DFT results

Within DFT-PBEsol, neutral Zr on the Hf site in rhombohedral Sc₄Hf₃ZrN₈ (R3̄m) (relative to the pure elements, supercell of 32 atoms) is found to have a formation enthalpy of 0.04 eV. Within DFT-PBEsol, neutral Ti on the Al site (next to 6 Al, 3 Nb and 3 Ti) in trigonal Ti₅NbAl₂C₄ (P3m1) (relative to the pure elements, supercell of 48 atoms) is found to have a formation enthalpy of 1.16 eV. Within r2SCAN+D4, a neutral H interstitial defect in hexagonal Ca₃InN₃ (P6₃/m) (relative to the pure elements, supercell of 28 atoms) is found to have a formation enthalpy of -0.32 eV. A neutral missing Cs atom in tetragonal CsMg₂Cd₂As₃ (P4mm) (relative to the pure elements, supercell of 32 atoms) was studied in DFT (r2SCAN), where its formation enthalpy equals 3.13 eV. Within DFT-PBEsol, neutral S on the Re site in orthorhombic MoReS₂Te₂ (Imm2) (relative to the pure elements, supercell of 24 atoms) is found to have a formation enthalpy of 2.73 eV. Within r2SCAN+D3(BJ), a neutral missing S atom (site 2 of 4) in monoclinic Hf₃VS₈ (P2/m) (relative to the pure elements, supercell of 24 atoms) (remark: doubtful) is found to have a formation enthalpy of 4.09 eV. Within rVV10, a neutral missing Te atom (site 2 of 2) in monoclinic Al₂Te₂ClI (Cm) (relative to the pure elements, supercell of 36 atoms) is found to have a formation enthalpy of 2.40 eV. A neutral missing Se atom in rhombohedral Y₈SbTe₄Se₃ (R3̄m) (relative to the pure elements, supercell of 32 atoms) was studied in SOGGA11 (remark: doubtful: it includes the strain energy of another functional's geometry), where its formation enthalpy equals 4.44 eV. A neutral Al-on-Ga antisite (site 4 of 5) in Ga5AlP2As4 (Pmm2) (24-atom cell, from the pure elements) was studied in hybrid DFT (HSE06) (remark: doubtful: it includes the strain energy of another functional's geometry), where its formation enthalpy equals -0.38 eV. Within rSCAN, a neutral Te vacancy in KScSeTe (R3m) (28-atom cell, from the pure elements) (remark: doubtful: it includes the strain energy of another functional's geometry) is found to have a formation enthalpy of 3.70 eV. Within r2SCAN+rVV10, a neutral Ga vacancy (site 3 of 4) in YCu4Ga8 (C2/m) (26-atom cell, from the pure elements) is found to have a formation enthalpy of 0.06 eV. Within DFT (r2SCAN), a neutral missing Mg atom in trigonal Mg₃Y₃IrAgCu (P3) (relative to the pure elements, supercell of 27 atoms) is found to have a formation enthalpy of 1.46 eV.